We ran r2SCAN+rVV10 with HSE06 band edges on a substitutional europium impurity at the bismuth site in rhombohedral BiI3 (atomic chemical potentials pinned by the products of host decomposition) (remark: further charges may be stable) and found that its defect formation energy with E_F halfway between the VBM and CBM is 0.52 eV.

We ran r2SCAN with HSE06 band edges on a substitutional sodium impurity at the strontium site in SrSeO3 in P21/m (optimal growth conditions for forming the defect) (remark: further charges may be stable) and found that its defect formation energy with E_F halfway between the VBM and CBM is -0.19 eV.

When a magnesium interstitial in columbite-type V2MgO6 in Pbcn (optimal growth conditions for forming the defect) is calculated with r2SCAN with HSE06 band edges (remark: further charges may be stable), the defect formation energy with E_F halfway between the VBM and CBM is 1.18 eV.

We ran r2SCAN with HSE06 band edges on a silicon antisite on the germanium site in Zn2GeSiP4 in I-4 (optimal growth conditions for forming the defect) and found that its defect formation energy with E_F halfway between the VBM and CBM is 0.00 eV.

We ran r2SCAN with HSE06 band edges on a substitutional lithium impurity at the magnesium site in MgCu2SiS4 in I-42m (optimal growth conditions for forming the defect) and found that its defect formation energy with E_F halfway between the VBM and CBM is -0.42 eV.

We ran r2SCAN+rVV10 with HSE06 band edges on Al on Zn's site in CdZnSe2 in P-4m2 (in the growth that favours it most) and found that its defect formation energy with E_F halfway between the VBM and CBM is -0.43 eV.

When a lead interstitial in altaite (PbTe) (optimal growth conditions for forming the defect) is calculated with r2SCAN+rVV10 with HSE06 band edges (remark: further charges may be stable), the defect formation energy with E_F halfway between the VBM and CBM is 1.71 eV.

When a substitutional lithium impurity at the boron site in h-BN (optimal growth conditions for forming the defect) is calculated with r2SCAN+rVV10 with HSE06 band edges, the defect formation energy with E_F halfway between the VBM and CBM is 5.28 eV.